First-principles data

W (110), bare, reaction [C5H4N]* + Hf(OtBu)4 → OtBu* + [C5H4N]Hf(OtBu)3* (Hf(OtBu)4 = tetrakis(tert-butoxo)hafnium) at a full inhibitor layer of pyridine (bound by pyridine → C5H4N* + ½ H2; 4.7 per nm²), less one molecule per cell,, supercell area of 1.48 nm² by optB88-vdW//r2SCAN+rVV10 (remark: not checked against measurements; from a constrained structure, not a true saddle) -> TS energy relative to separated reactants 2.88 eV, activation energy from the adsorbed state 4.24 eV
a-Si₃N₄ surface bearing 4.3 NH₂ groups and 4.3 NH groups per nm², reaction N-H* + Hf(OiPr)4 → N-Hf(OiPr)3* + iPrOH (Hf(OiPr)4 = tetraisopropoxohafnium) at a full inhibitor layer of acetic acid (bound by AcOH + NH2* → C2H3O2* + NH3; 4.3 per nm²), supercell area of 1.16 nm² by ωB97M-V//r2SCAN+rVV10 (remark: not checked against measurements; its edge-sharing tetrahedra may be unusually reactive; one patch of a glass that a learned potential made; the slab has a lower form) -> TS energy relative to separated reactants 0.35 eV, change in transition-state energy on inhibition, inhibited minus uninhibited, most favourable site on each surface 1.57 eV, energy of the adsorbed products relative to the separated reactants -0.21 eV, overall reaction energy, separated reactants to separated products 0.00 eV
amorphous SiO2 with 4.1 OH per nm², reaction [C5H13O2Si]* + Ru(PhEt)(Et-chd) → [C5H13O2Si]Ru(PhEt)* + Et-chd (Ru(PhEt)(Et-chd) = (1-ethyl-1,4-cyclohexadiene)(ethylbenzene)ruthenium) at a full inhibitor layer of trimethoxy(propyl)silane (bound by Si(nPr)(OMe)3 + H* → SiC5H13O2* + CH4O; 2.8 per nm²), less one molecule per cell,, 1.45 nm² cell by HSE06-D3(BJ)//r2SCAN+rVV10 (remark: not checked against measurements; from a constrained structure, not a true saddle; one patch of a glass that a learned potential made; the constraint may raise the top; the products lie above the transition state; the slab has a lower form) -> TS energy relative to separated reactants 2.05 eV
OH-terminated amorphous Al₂O₃ (7.2 OH nm⁻²), reaction Mo(MeCp)(CO)2(NO) → Mo(MeCp)(CO)(NO)* + CO (Mo(MeCp)(CO)2(NO) = dicarbonyl(methylcyclopentadienyl)(nitrosyl)molybdenum) at a full inhibitor layer of aniline (bound by aniline + OH* → C6H6N* + H2O; 4.5 per nm²), less one molecule per cell,, supercell area of 1.11 nm² by ωB97M-V//r2SCAN+rVV10 (remark: not checked against measurements; a higher saddle may lie on the way; from a constrained structure, not a true saddle; one patch of a glass that a learned potential made; the constraint may raise the top; the slab has a lower form; the true top may be higher) -> TS energy relative to separated reactants 2.36 eV, activation energy from the adsorbed state 3.07 eV, change in transition-state energy on inhibition, inhibited minus uninhibited, most favourable site on each surface 2.55 eV
Cu (111), bare, reaction HfCl4 → HfCl3* + Cl* at a full inhibitor layer of diethyl sulfide (bound by Et2S → C4H9S* + ½ H2; 2.7 per nm²), supercell area of 1.48 nm² by rev-vdW-DF2//r2SCAN+rVV10 (remark: not checked against measurements; a higher saddle may lie on the way; the inhibitors move aside, over an unknown barrier) -> TS energy relative to separated reactants -0.38 eV, activation energy from the adsorbed state 0.33 eV, change in transition-state energy on inhibition, inhibited minus uninhibited, most favourable site on each surface 0.26 eV
OH-terminated amorphous HfO₂ (6.7 OH nm⁻²), reaction O-[C6H11]* + HfCp(NMe2)3 → O-Hf(C5H5)(NMe2)2* + [C6H11]NMe2 (HfCp(NMe2)3 = (cyclopentadienyl)tris(dimethylamido)hafnium) at a full inhibitor layer of 3-hexyne (bound by hexyne + H* → C6H11*; 2.5 per nm²), less one molecule per cell,, supercell area of 1.19 nm² by ωB97M-V//r2SCAN+rVV10 (remark: not checked against measurements; an unconfirmed saddle; one patch of a glass that a learned potential made) -> TS energy relative to separated reactants 0.26 eV, activation energy from the adsorbed state 1.49 eV
hydroxylated m-ZrO₂(-111) with 4.5 × 10¹⁴ bridging OH/cm², reaction O-H* + Zr(NMe2)4 → O-Zr(NMe2)3* + HNMe2 (Zr(NMe2)4 = tetrakis(dimethylamido)zirconium) at a full inhibitor layer of acetic acid (bound by AcOH + OH* → C2H3O2* + H2O; 4.5 per nm²), less one molecule per cell,, supercell area of 1.33 nm² by optB88-vdW//r2SCAN+rVV10 (remark: not checked against measurements; an unconfirmed saddle) -> TS energy relative to separated reactants -1.25 eV, activation energy from the adsorbed state 0.04 eV, change in transition-state energy on inhibition, inhibited minus uninhibited, most favourable site on each surface 1.09 eV
Mo (110), bare, reaction [C6H5N]H* + InMe3 → [C6H5N]InMe2* + CH4 (InMe3 = trimethylindium) at a full inhibitor layer of aniline (bound by aniline → C6H6N* + ½ H2; 2.6 per nm²), supercell area of 1.54 nm² by optB88-vdW//r2SCAN+rVV10 (remark: not checked against measurements) -> TS energy relative to separated reactants 0.67 eV, energy of the adsorbed products relative to the separated reactants -1.02 eV, overall reaction energy, separated reactants to separated products -0.80 eV